Simulation summary

| Compound | Symmetry | Case | Method | Remark | Electron affinity [eV] |
|---|---|---|---|---|---|
| SrMnSeO6 | P312 | (0001) surface, ending in half a plane of Sr over 3 O, from the bulk band edges | HSE | - | 0.66 |
| AlInCu2Se4 | I-4, #82 | (101) surface, terminated by Se over Al, from the bulk band edges | HSE | - | 4.41 |
| Mg2Cd2TeSe3 | C2 | (001) surface, ending in half a plane of Se over Mg, from the bulk band edges | HSE | - | 4.32 |
| In2Te5(I) | Cc | (010) surface, ending in Te over Te and Te, from the bulk band edges | HSE | - | 4.09 |
| SrZn2F6 | P-31m | (11-20) surface, ending in 2 F over F, from the bulk band edges | HSE | - | 2.57 |
| C2H12F6N2O6P2U2 | P-1 | (-111) surface, ending in H over HF, from the bulk band edges | r²SCAN+rVV10 | - | 3.80 |
| zirconium(IV) molybdate | P-3m1, #164 | (0001) surface, terminated by O over Mo, from the bulk band edges | r²SCAN+rVV10 | - | 5.54 |
| NpLi4O5 | I4/m, #87 | (101) surface, terminated by Li over O, from the bulk band edges | r²SCAN | - | 2.61 |
| BaCaO4 | P-1, #2 | (001) surface, terminated by CaO2 over O, from the bulk band edges | r²SCAN | - | 0.61 |
| Y3Cu3Sb4 | I-43d | (211) surface, ending in Sb over Y, from the bulk band edges | HSE | - | 3.62 |
| Bi2Y2O7 | P2_1, #4 | (001) surface, terminated by O over Bi, O and O, from the bulk band edges | HSE | - | 3.59 |
| barium indium tantalate | Fm-3m, #225 | (110) surface, terminated by 2 O over Ba2InTaO2, from the bulk band edges | HSE | - | 1.13 |
| Ni4Ti3Sb4 | I-42m, #121 | (101) surface, terminated by Ni over TiSb and Ni, from the bulk band edges | r²SCAN | - | 3.82 |
| SnLa2O5 | Pnma, #62 | (100) surface, terminated by 2 O over LaSnO, from the bulk band edges | r²SCAN | - | 1.78 |
| MgCu2GeTe4 | I-42m, #121 | (101) surface, terminated by a half layer of Mg over Te, from the bulk band edges | HSE | - | 4.65 |
| bismuthinite (bismuth sulphide) | Pnma, #62 | (201) surface, terminated by S over 2 Bi, from the bulk band edges | HSE | - | 4.00 |
| SnFeF4 | P-1, #2 | (101) surface, terminated by a half layer of Fe over F, from the bulk band edges | HSE | - | 2.13 |
| Mn2BaO3 | Immm, #71 | (001) surface, terminated by BaO over Mn, from the bulk band edges | r²SCAN+U | - | 0.51 |
| BaCaO2 | Pnma | (101) surface, ending in Ba over O and Ba, from the bulk band edges | r²SCAN | - | -0.74 |
| SnAg2SrSe2S2 | C2, #5 | (10-1) surface, terminated by SeS over Ag, from the bulk band edges | HSE | - | 4.41 |
| La2O2(SO4) | C2/c | (310) surface, ending in O over 4 O, from the bulk band edges | r²SCAN | - | 1.42 |
| Rb3SmP2S8 | P21 | (001) surface, ending in Rb over S, from the bulk band edges | HSE | 4f levels left out | 1.99 |
| PdH2S4O14 | P2_1/c, #14 | (001) surface, terminated by O over O and O, from the bulk band edges | HSE | - | 5.06 |
| LuBa2SbO6 | Fm-3m, #225 | (100) surface, terminated by O over 2 Ba, from the bulk band edges | HSE | - | -0.44 |